C-doped AlSb (F-43m, 2.7×10²⁰ cm⁻³, 1.56% of Al sites substituted), periodically arranged neutral impurities, cell dimensions from r2SCAN+rVV10 for the undoped crystal, no spin-orbit interaction
functional: TASK on r2SCAN geometries
remark: not checked against measurements
share of the conduction band edge on C: 6.4 %
spin splitting of the conduction band edge (minority minus majority): 0.054 eV